Computed values

Compound & Symmetry & System & Functional & Remark & Result \\
\hline
β-gallia & C2/m & S_O-V_O associate, at O sites with 3 Ga neighbors (average 1.91 Å) and 3 Ga neighbors (average 1.91 Å), spin moment 0 μB in the +2 charge state and 1 μB in the +1 charge state, with the +2 charge state in a metastable structure & r2SCAN & one charge is never the lowest (negative U); such energies were too low in their lab check & vertical optical ionization energy, electron to the conduction band, initial charge state +1 2.06 eV \\
amorphous In-Ga-O with In:Ga = 1:2 & - & Ga atom (bonded to 4 O; 3.68 Å from the defect) at an O vacancy (charge +2; the missing O was bonded to 1 In and 2 Ga; nearest metals Ga at 1.7 Å, Ga at 2.0 Å, In at 2.5 Å, Ga at 3.0 Å and Ga at 3.0 Å) & r2SCAN & not checked against measurements; a learned potential made the glass; without the cell's charged background, about 0.2 eV higher per unit of positive charge; with the core hole its sign may differ & initial-state chemical shift of the Ga 1s binding energy from its mean in the defect-free film 0.21 eV; initial-state contribution to the Ga 1s binding energy shift, referenced to the same atom with no defect present 0.04 eV \\
amorphous In-Ga-Zn-O (In:Ga:Zn = 1:4:1) & - & O atom (neighbours Ga at 1.91 Å (which has 4 O), Zn at 1.98 Å (4 O), In at 2.12 Å (6 O), In at 2.24 Å (5 O)), pristine structure from quench run 7, 1 eV line broadening, absolute energy scale set by the measured peak of ZnO & r2SCAN with a full core hole & not checked against measurements; a learned potential made the glass & oxygen K-edge photoabsorption cross section at peak 1 of 2 1.14 Mb; X-ray absorption cross-section σ at the 2nd of 2 O K-edge peaks 1.03 Mb \\
dicobalt hexacarbonyl tert-butylacetylene adsorbed on bare Al(111) & - & coverage 0.91 per nm², reacted: 2 of its O on 2 Al, 2 of its Co on 1 Al, 2 of its C on 1 Al, rearranged, and in the adsorbate 1 C-C bond formed, and in the surface 6 Al-Al bonds opened & rev-vdW-DF2 & the same calculation in r2SCAN+rVV10 missed its lab check; other products may be lower & reactive adsorption energy from the gas (negative if exothermic) -2.04 eV \\
H-saturated Ge(100)-2×1 (two H per dimer, one on each Ge) & - & band of the antisymmetric N-C stretch of CH3 bonded to N (3 modes per cell) at the reacting site after the step Ge-H* + Hf(NMe2)4 → Ge-Hf(NMe2)3* + HNMe2, supercell cross-section 1.3 nm² & r2SCAN+rVV10 & not checked against measurements; the product may have lower forms & infrared intensity I⊥ (per cell, field perpendicular to the surface plane) 22 km/mol \\
β-ZrF4(-111) & - & ligand transfer F* + BBr3 → Br* + BFBr2, which hands Br to a top Zr atom (originally bonded to 6 F), 1.80 nm² cell & transition-state theory on HSE06-D3(BJ)//r2SCAN+rVV10 & r2SCAN+rVV10 missed its lab check on barriers & log10 of the rate in s⁻¹ at which a free site reacts over the barrier with the gas at 1 Torr, 150 °C 0.9; log10 of the rate in s⁻¹ at which a free site reacts over the barrier with the gas at 1 Torr, 250 °C 0.8; log10 of the rate in s⁻¹ at which a free site reacts over the barrier with the gas at 1 Torr, 350 °C 0.8; log10 of the first-order rate constant in s⁻¹ for reaction of the adsorbed reactant at 150 °C 5.7; log10 of the first-order rate constant in s⁻¹ for reaction of the adsorbed reactant at 250 °C 6.9; log10 of the first-order rate constant in s⁻¹ for reaction of the adsorbed reactant at 350 °C 7.7 \\
Si→Al substitution at the coincident-site-lattice interface of C54 TiSi2(001) and two-layer graphene & - & coverage one atom per 0.59 nm², 1:4 matching of surface cells, rotation 0.1°, graphene strain -2.8% and -3.4%, lattice setting a ≤ b ≤ c & r2SCAN+rVV10 & not checked against measurements; an idealized interface, with no sites tried inside the graphene; the fracture surfaces are metastable & substitutional-solute segregation energy to the TiSi2 fracture surface from bulk TiSi2 (negative for favorable segregation) -0.51 eV \\
H2S/zb-ZnS(110) (one molecule per top-layer Zn, 1/3 dissociated into SH and H) & - & band of the torsion of SH2 bonded to Zn (one mode per cell) at the reacting site before the step S-H* + HfCl4 → S-HfCl3* + HCl, supercell cross-section 1.2 nm² & rev-vdW-DF2 & - & harmonic frequency ω 336 1/cm \\
Ca+Ti co-substituted rocksalt Al0.67Sc0.33N (cation-site fractions: 2.08% Ca, 2.08% Ti) & - & no applied stress, one SQS realization with cell contents Al30Sc16TiCaN48 & r2SCAN+rVV10 & - & ECN of Ti 5.9; average bond length of Ti 2.072 angstrom; ECN of N 5.8; average bond length of N 2.103 angstrom \\
iridium (Ir) & Fm-3m & vacancy-mediated migration of Y, replacing iridium, with an iridium-site vacancy as its partner & r2SCAN & - & Bader charge of Y in the lowest-energy configuration 1.67 e; magnetic moment of the yttrium atom in the minimum-energy configuration 0 μB; ground-state relaxation volume 3.2 Å3; closest Y-Ir contact in the lowest-energy structure 2.71 angstrom \\
W thermal ALD on W(110) with WO2Cl2 as the precursor and Al(CH3)3 as the co-reactant & - & doses: 10 Pa for 2 s then 100 Pa for 10 s, with 5 s purges & a mean-field microkinetic model on optB88-vdW//rev-vdW-DF2 (worse than guessing on published processes) & this model missed its lab check; saturation is unsure, as dense layers rebuild the surface; no growth of W, with solid C favoured; that may be false, as this functional puts deposition too far uphill & net W GPC at 100 °C 0.00 atoms/nm²; net W GPC at 200 °C 0.00 atoms/nm²; net W GPC at 300 °C 0.15 atoms/nm² \\
elemental silicon (Si) & - & Pt_Si-Te_Si associate, charge +1, spin 1/2, about Cs symmetry, nucleus: Si with 1 Pt at 2.32 Å and 3 Si at 2.33 to 2.41 Å, 2.32 Å from the atom with the most spin, mean of 2 alike & PBEsol on HSE06 geometries & the isotropic part lacks core polarization & ²⁹Si Fermi contact term -16.4 MHz; silicon-29 dipolar hyperfine coupling constant (A∥ − A_iso)/2 -4.58 MHz \\
gas-phase reaction GeH(OCH3)3 + CH3OH → Ge(OCH3)4 + H2 & - & - & PBE0-D3(BJ)//ωB97X-D3(BJ) & - & heat of reaction ΔH at 298 K -31.2 kJ/mol \\
MgO & Fm-3m & Au on Mg's site, net spin 2 μB at charge +1 and 1 μB at charge 0 & DD-r2SCAN & the spin is unsure; such values missed their lab check & PL FWHM (0 K, hole capture, initial charge 0) 0.68 eV \\
short-circuited Ag/PbZr0.5Ti0.5O3/Ag heterostructure (tetragonal P4mm film, all layers (001)-oriented) & - & 16 cation planes thick, ending in (Zr,Ti)O2 below and PbO above, ordered alloy, fcc Ag strained to fit the film, single domain, polarized away from the top interface, at the interface that the polarization points away from & r2SCAN+rVV10 & not checked against measurements; an interface reacted & areal density of O(film)–Ag(electrode) contacts 12.6 per nm²; shortest distance from a film oxygen atom to an electrode silver atom 2.47 angstrom; average length of interfacial contacts between O atoms of the film and Ag atoms of the electrode 2.47 angstrom; areal density of Pb(film)–Ag(electrode) contacts 25.2 per nm²; shortest distance from a film lead atom to an electrode silver atom 3.22 angstrom; average length of interfacial contacts between Pb atoms of the film and Ag atoms of the electrode 3.22 angstrom \\
c-boron nitride & - & Cu replacing B, total magnetization (μB): 2 for q = 0, 1 for q = -1, metastable minimum for q = 0 & HISS & such values missed their lab check & reorganization energy in charge state 0, from the optimized geometry of charge state -1 0.41 eV; electron–phonon coupling strength (Huang–Rhys factor) in charge state 0, from the geometry of charge state -1 4.8; effective harmonic phonon energy of the q = 0 potential energy curve in the 0/-1 configuration coordinate diagram 67 meV; reorganization energy in charge state -1, from the optimized geometry of charge state 0 0.45 eV; electron–phonon coupling strength (Huang–Rhys factor) in charge state -1, from the geometry of charge state 0 5.1; effective harmonic phonon energy of the q = -1 potential energy curve in the 0/-1 configuration coordinate diagram 71 meV \\
bixbyite indium sesquioxide & - & N_O-H_i associate, spin magnetic moments of 1 and 0 μB in charge states +1 and 0, respectively, metastable in charge state +1 & DD-r2SCAN & one charge is never the lowest (negative U); the host also self-traps holes; such values missed their lab check & vertical emission energy for radiative hole capture at charge state 0 0.46 eV; vertical photoionization energy for hole emission from charge state +1 2.39 eV \\
gallium(III) nitride (GaN) & - & Al_Ga-Fe_Ga associate, charge 0, spin 5/2, about C1 symmetry, nucleus: Ga with 4 N at 1.94 to 1.95 Å, 3.2 Å from the atom with the most spin, mean of 2 alike & HSE06 & the isotropic part lacks core polarization & ⁶⁹Ga isotropic hyperfine coupling 6.42 MHz; Ga-69 dipolar hyperfine constant A_dip (A∥ = A_iso + 2A_dip) 0.94 MHz \\
interstitial Ge in amorphous SiBCN containing 8% H & - & charge state +2, ground-state site in each structural model, averaged over models & r2SCAN & this method missed its lab check; the glass is a bond-switching model; the guest binds to a flaw of the glass in some cells & nearest-neighbor distance of Ge 1.89 angstrom \\
the reaction Ni(dmap)2* → Ni(dmap)* + dmap* on Al/Ni-terminated NiAl(110) precovered with 4.9 C2H5 per nm² & - & 1.64 nm² cell, dmap: 1-dimethylamino-2-propoxide & harmonic transition-state theory on r2SCAN+rVV10//rev-vdW-DF2 & the same calculation in rev-vdW-DF2 missed its lab check on clean surfaces' barriers; the layer rearranges into a higher form than its reference, and a lower one may exist; the saddle is mainly another motion than the bond's breaking; may be too fast, as any rise to the separated fragments isn't counted; DFT didn't follow the whole path & log10 k_fwd (s⁻¹) at 200 °C 5.7; log10 k_fwd (s⁻¹) at 300 °C 6.9; log10 k_fwd (s⁻¹) at 400 °C 7.7 \\
amorphous In-Ga oxide (In:Ga = 2:1) & - & In atom (bonded to 6 O; 3.41 Å from the defect) at interstitial H (charge -1; as H on metal; nearest metals In at 1.8 Å, In at 2.0 Å, In at 3.0 Å, In at 3.4 Å and Ga at 3.5 Å) & r2SCAN & such values missed their lab check, which had only other elements; a learned potential made the glass; usually not the lowest form at this charge; includes a lasting rearrangement of the glass & C_Q(¹¹⁵In) -165 MHz; asymmetry ηQ of the quadrupole coupling tensor 0.35 \\
amorphous Ga-Zn-O with Ga:Zn = 1:1 & - & O atom (neighbours Ga at 1.88 Å (which has 4 O), Ga at 1.91 Å (4 O), Zn at 1.91 Å (3 O); 2.35 Å from the defect) at an O vacancy (charge +2; the missing O was bonded to 1 Ga and 3 Zn; nearest metals Ga at 2.1 Å, Zn at 2.2 Å, Zn at 2.3 Å, Zn at 2.4 Å and Zn at 3.7 Å), broadening of 1 eV, energy axis shifted so the ZnO peak matches experiment & r2SCAN with a full core hole & not checked against measurements; a learned potential made the glass & oxygen K-edge photoabsorption cross section at peak 1 of 3 1.00 Mb; X-ray absorption cross-section σ at the 2nd of 3 O K-edge peaks 0.63 Mb; photoabsorption cross-section σ at the 3rd of 3 O K-edge peaks 0.59 Mb \\
gas-phase dissociative ionization e⁻ + Co(CO)(NO)(py) → Co(CO)(py) + NO⁺ + 2 e⁻ & - & py: pyridine & PBE0-D3(BJ)//ωB97X-D3(BJ) & not checked against measurements & thermochemical threshold Eth(0 K) 11.38 eV \\
bare Ta(110) & - & C atom (in C14H17Ru; bonded to H and 2 C, and to 2 Ta of the surface) of reacted Ru(EtCp)2 (split into C14H17Ru (on Ta) and H (on Ta)), coverage 0.81 per nm² & RPBE ΔSCF on r2SCAN+rVV10 geometries & not checked against measurements; other products may be lower & core-level C 1s binding-energy shift (relative to C bonded to H, 2 C and Ru in gaseous Ru(EtCp)2, the lower in binding energy of 2 such, after adding the adsorbate-free surface's work function) -0.67 eV \\